Computed values

Y-doped wurtzite GaN with Y on 8.33% of cation sites (Ga44Y4N48 SQS (one configuration), (0001) film strained biaxially by +2%, homogeneous +P to -P or reverse switching through the layered hexagonal structure) was studied in HSE06 on r2SCAN+rVV10 geometries, where its calculated bandgap (at the transition state) equals 2.8 eV. one Sb atom on free-standing monolayer 1H-WS2 with O in place of one S of the upper face was studied in HSE06+rVV10 on r2SCAN+rVV10 geometries (remark: not checked against measurements; assumes that the spin changes freely), where its energy barrier for penetration through the sheet from above, measured from the landing site equals 6.82 eV and its crossing barrier from the lower face to the upper face, with the landed adatom as initial state equals 6.71 eV.